Crystal & Symmetry & Case & Method & Remark & Result \\
\hline
α-Al2O3 & R-3c & Hf on Al's site, net spin 0 μB at charge +1 and 1 μB at charge 0 & DFT-r2SCAN & such energies were too low in their lab check & vertical emission energy if radiative (electron capture at charge +1) 0.13 eV; vertical photoionization energy (electron release from charge 0) 2.31 eV; vertical emission energy if radiative (hole capture at charge 0) 4.84 eV; vertical photoionization energy (hole release from charge +1) 7.02 eV \\
baddeleyite-type HfO2 & - & Co replacing Hf, total magnetization (μB): 4 for q = -1, 3 for q = -2 & DD-r²SCAN & the host also self-traps holes; such values missed their lab check & vertical emission energy if radiative (hole capture at charge -2) 1.55 eV; vertical photoionization energy (hole release from charge -1) 3.59 eV \\